When hexagonal RhCo (P-6m2) is calculated with AM05, the net magnetization is 1.15 μB per atom. When Li2FeNiO4 (I-4m2) (-1.6% biaxial strain in the (110) plane) is calculated with GGA-PBEsol, the net magnetization is 0.41 μB per atom. We ran GGA-PBE on monoclinic LiMnSeTe (Cm) (+3% uniaxial deformation along [100], cell otherwise fixed) and found that its net magnetization is 0.00 μB per atom. When V3Co3C (Fd-3m) is calculated with GGA-PBE, the net magnetization is 0.00 μB per atom. When LiCdNiF₆ (No. 163) is calculated with r²SCAN, the net magnetization is 0.00 μB per atom. We ran GGA-PBEsol on monoclinic CuIn$_2$Al$_3$O$_8$ (Cm) and found that its net magnetization is 0.01 μB per atom. When tetragonal SbVO$_4$ (I-4m2) is calculated with GGA-PBE (remark: not the ground state), the net magnetization is 0.31 μB per atom. We ran GGA-PBE on tetragonal ZnMnO$_3$ (I4/mcm) and found that its net magnetization is 0.00 μB per atom.